DFT results

When As$_{2}$TeSeBr$_{2}$ (space group P1, #1) is calculated with r2SCAN+D3(BJ) (remark: doubtful: it includes the strain energy of another functional's geometry), the energy relative to the Pm ordering with 46% unlike pairs is 89.64 meV atom⁻¹.

We ran MACE-MPA-0 (machine-learned potential) on Ni2Fe2Co2Pd (space group Cm) (R3m order with 0% unlike pairs) and found that its energy relative to the Pm ordering with 46% unlike pairs is 3.542 meV atom⁻¹.

We ran HSE on CdHgZn2Te4 (space group Pmm2) (Pm order with 62% unlike pairs) and found that its energy relative to the Pm ordering with 46% unlike pairs is 1.069 meV atom⁻¹.

When Al$_{4}$NP$_{2}$Sb (space group Ima2, #46) is calculated with HSE (remark: doubtful: it includes the strain energy of another functional's geometry), the energy relative to the Pm ordering with 46% unlike pairs is 6.747 meV atom⁻¹.